Computed values

crystal	symmetry	case	functional	remark	result
reaction Ti(N(CH3)2)2(Cp)* → Ti(N(CH3)2)2* + (Cp)* on N/Ti-terminated TiN(100)	-	-	r2SCAN+rVV10//rev-vdW-DF2	this method puts whole depositions too far uphill	reaction energy E_rxn, non-interacting separate adsorbates 0.88 eV
wurtzite gallium(III) nitride	No. 186	Sc–vacancy defect pair (Sc_{Ga}–V_{Ga}), net spin 3 μB at charge 0 and 2 μB at charge -1	HISS	the spin is unsure; this method missed its lab check	(0/−1) level relative to the valence band maximum 1.75 eV; (0/−1) level's depth below the conduction band minimum 2.31 eV
non-polar orthorhombic (Pbcn) ZrO2 with Mo on 12.5% of the cation sites and charge-compensating vacancies on 6.25% of the cation sites	-	stress-free, one quasi-random Zr26Mo4O64 cell	r2SCAN+rVV10	-	V per cation 34.67 Å^3
AlH2(hfac) adsorbed on Ru(0001)	-	hfac: hexafluoroacetylacetonate	rev-vdW-DF2	some starts fell apart, so it may be short-lived	adsorption-induced change in zero-point energy -0.07 eV; adsorbate net charge from Bader charge analysis -0.71 e; work function change upon adsorption at one adsorbate per 1.59 nm² 0.20 eV; largest harmonic frequency of the adsorbed species 3059 cm-1
non-crystalline In–Ga–Zn oxide with [In]:[Ga]:[Zn] = 4:2:3	-	Zn atom (neighbours O at 1.95, 1.96, 1.97 and 2.07 Å; nearest metal Zn at 2.93 Å; 2.36 Å from the defect) at an O vacancy (charge +2; the missing O was bonded to 2 In and 2 Zn; nearest metals In at 2.2 Å, Zn at 2.3 Å, Zn at 2.4 Å, In at 2.5 Å and In at 3.4 Å)	r²SCAN	not checked against measurements; a learned potential made the glass; without the cell's charged background, about 0.2 eV higher per unit of positive charge; with the core hole its sign may differ	initial-state Zn 1s core-level binding energy shift relative to the Zn average in the defect-free film 0.41 eV; initial-state contribution to the Zn 1s binding energy shift, referenced to the same atom with no defect present 0.70 eV
non-crystalline In–Ga–Zn oxide with [In]:[Ga]:[Zn] = 2:1:1	-	O atom (neighbours Zn at 1.91 Å (which has 4 O), In at 2.09 Å (5 O), In at 2.16 Å (6 O), Ga at 2.31 Å (4 O); 2.34 Å from the defect) at an O vacancy (charge 0; the missing O was bonded to 1 In, 1 Ga and 2 Zn; nearest metals In at 1.5 Å, Ga at 1.8 Å, Zn at 1.8 Å, Zn at 2.8 Å and Ga at 3.7 Å)	LAK ΔSCF on r2SCAN geometries	not checked against measurements; a learned potential made the glass	ΔBE(O 1s) relative to the O mean in the defect-free film -0.03 eV
gaseous BH2(NEt2)	-	name: (diethylamino)borane	ωB97X-D3(BJ)	-	zero point energy (ZPE) 4.433 eV
O-vacancy defect in a-In-Ga-Zn-O of metal composition In:Ga:Zn = 2:1:2 (atomic)	-	27 sampled sites that can trap electrons, Fermi level at the conduction band minimum	HSE06 (relaxed in HSE06)	a learned potential made the glass; not checked against measurements	sites stable in the +2 charge state, as a share of all sites 78 %; sites stable in the 0 charge state, as a share of all sites 22 %
amorphous SiCN:H dielectric whose H atomic fraction is 39% (represented by Si36N22C28H54)	-	reaction Si-CH3 + HBr → Si-Br + CH4 of one molecule with one Si-CH3 bond, at one 1.87 Å bond picked as typical, with the attacked Si bonded to 1 H and 3 C, and the leaving C to 3 H and 1 Si at angles of 105°, 113° and 114° to the bond, at the transition state	r2SCAN+rVV10	the glass is a bond-switching model; a higher saddle may lie on the way	Bader effective charge of the Si being attacked 2.68 e; atoms-in-molecules (AIM) net charge of the leaving carbon -0.60 e; AIM charge on the bromine atom from the reactant molecule -0.65 e; transferred-H Bader charge 0.26 e
P42/nmc-phase HfO2 whose cation sites are 3.12% Sr and whose O sites are 1.56% vacant, the vacancies compensating the dopant	-	clamped to the polar phase's (111) plane at +3% biaxial strain, in its own lowest orientation, one quasi-random Hf31SrO63 cell	r²SCAN	not checked against measurements; the tetragonal cell is distorted, and is tetragonal only on average	calculated band gap (counting any defect levels) 4.66 eV
neutral complex [MoO2(C2H3O2)(C2H4O2)(OH)(H2O)] in water	-	distorted octahedral, singlet, ligand bound by 2 carboxyl O, protonated at carboxyl O; ligand, in any protonation state: acetate	ωB97M-V/SMD//B3LYP-D4 with no outer waters	-	net atomic charge of molybdenum from intrinsic atomic orbitals 1.88 e; IAO-derived net charge of bound C2H4O2 0.04 e; IAO-derived net charge of bound C2H3O2 -0.57 e; hydroxide ligand IAO charge -0.37 e; mean q_IAO per oxo ligand -0.56 e; OH2 ligand group charge from intrinsic atomic orbital analysis 0.14 e
bare (001) surface of the monoclinic polymorph of WO3	-	ordered monolayer of the carboxylic acid C12H24O2 (R-COOH → RCOO* + H*, R = undecyl, H* on a surface anion), 1.84 molecules per nm², 1 per cell	rev-vdW-DF2	this kind of calculation missed its lab check; such tilts were far too large; protons moved, so the layer isn't quite the equation's product	chain tilt with respect to the substrate normal 71 degrees
Cu at the coincidence interface of Mo(110) with Ta-terminated WC-type TaN(0001)	-	one solute atom per 1.05 nm², matched at 15:14 surface cells, rotated by 0.4°, TaN strained by 1.4% and -0.7%	r²SCAN	not checked against measurements; an idealized interface, with no sites tried inside the TaN; the host has moments that may be an artifact	free-surface segregation energy of a solute from a substitutional site in bulk Mo to the Mo fracture surface (negative if bound) -0.89 eV
gas-phase electron-impact dissociative ionization e + CoHF → CoH⁺ + F + 2e	-	-	B2GP-PLYP-D3(BJ)//ωB97X-D3(BJ)	not checked against measurements	thermochemical threshold at 0 K 13.00 eV
amorphous Ru50Ta50 with one Ta atom replaced by Hf	-	mean over sites	PBEsol on r2SCAN geometries	not checked against measurements; a learned potential made the glass; only 2 sites gave a value; sites were chosen for an easy hop of the host's atom	attractive interaction energy with a neighbouring Ta vacancy (negative if repulsive) 0.23 eV; migration energy for exchange with a neighbouring Ta vacancy 0.52 eV
gas-phase dissociative electron attachment e⁻ + TaCl4(dmp) → TaCl4⁻ + dmp	-	dmp: 3-dimethylaminopropyl	r2SCAN-D4//ωB97X-D3(BJ)	not checked against measurements; a ground state's spin is unsure	thermochemical threshold at 0 K 1.32 eV
β-silicon nitride	No. 176	nitrogen–silicon divacancy (V_{N}–V_{Si}), charge +1, spin 1, on the N site with 3 Si at a mean 1.73 Å, about C1 symmetry, nucleus: N with 3 Si at 1.73 to 1.75 Å, 2.61 Å from the atom with the most spin	r2SCAN on HSE06 geometries	-	¹⁴N quadrupole coupling constant e²qQ/h -1.80 MHz; spin density integrated over the atom's Voronoi cell 0.099 electrons
non-crystalline In–Ga–Zn oxide with [In]:[Ga]:[Zn] = 1:3:6	-	In atom (bonded to 5 O; 3.92 Å from the defect) at an O vacancy (charge +2; the missing O was bonded to 1 In and 2 Zn; nearest metals In at 2.3 Å, Zn at 2.6 Å, Zn at 2.9 Å, Zn at 2.9 Å and Zn at 3.1 Å)	r²SCAN	such values missed their lab check, which had only other elements; a learned potential made the glass	¹¹⁵In nuclear quadrupole coupling constant (C_Q) 238 MHz; EFG tensor asymmetry 0.33
substrate-free ZrO2 film with a thickness of 8 cation layers, cut parallel to the (101) plane of the polar Pca21 crystal	-	polar axis c, at +3% biaxial strain, bare	r2SCAN+rVV10	not checked against measurements; includes the effect of the field from its faces' net charge; it may have no barrier to the lower form; only metastable	slab excess energy over the equally strained bulk, divided by the combined area of both faces 1.875 J m⁻²; ΔE vs. unstrained bulk m-phase (P21/c) 672.7 meV per cation; energy relative to the most stable structure found for this film 7 meV per cation
clean (110) surface of tungsten	-	reaction Hf(MeCp)2Me(OMe) → Hf(MeCp)2(OMe)* + Me* (Hf(MeCp)2Me(OMe) = methoxo(methyl)bis(methylcyclopentadienyl)hafnium) at a full inhibitor layer of butylphosphonic acid (bound by BuPO3H2 → PC4H10O3* + ½ H2; 5.4 per nm²), 1.48 nm² cell, gas at 10 Pa	transition-state theory on optB88-vdW//r2SCAN+rVV10	not checked against measurements; a surface atom is drawn up, over an unknown barrier; from a constrained structure, not a true saddle; its electronic state is in doubt; the inhibitors move aside, over an unknown barrier; with estimated vibrations	log10 k_fwd (k_fwd in s⁻¹, adsorbed reactant) at 250 °C -101.7
bare Si0.5Ge0.5(100), with buckled dimers (p(2×2))	-	etch step (*Ge)2(*SiBr)GeBr → (*Ge)2GeBr2 + *Si (Br moving from its neighbour; once the site has reacted with 1 Br2), 1.22 nm² cell	r2SCAN+rVV10	not checked against measurements; one random arrangement of the alloy; other bonds change too	reaction energy (to the product, at the best site found) 2.50 eV
α-cristobalite SiO2(101) surface with 4.9 single silanol groups per nm²	-	band of the Si-O stretch of OH bonded to Si (mixed with the motion of the slab's own bonds; the higher in wavenumber of 2 such; one mode per cell) at the reacting site after the step O-H* + Mo(NtBu)2(NMe2)2 → O-Mo(NtBu)2(NMe2)* + HNMe2, 1.6 nm² cell	PBEsol	such values missed their lab check in r2SCAN+rVV10; the product may have lower forms	harmonic frequency 938 cm-1
initially bare NiSi(010), in the setting Pnma, whose b is the shortest axis, after adsorbing 10.6 H per nm²	-	1.13 nm² cell	r2SCAN+rVV10	a rebuilt layer, which a real surface needn't reach; the starting surface has a lower form	no. of broken back bonds (whole cell) 4
m-hafnia	-	C replacing O, threefold O site, charge +4, C relaxed off the site, like an interstitial beside a vacancy, no free-carrier scattering, 1e20 defects/cm³, 300 K, relaxation-time approximation	r2SCAN + T-matrix and Boltzmann transport	this method missed its lab check on dopants that give free carriers; the defect's scattering is probably a little low; the host's anharmonic force constants fit less well than usual	frequency below which phonons contribute 50% of κ_L 2.0 THz; phonon mean free path Λ corresponding to a normalized cumulative thermal conductivity of 50% 31 nm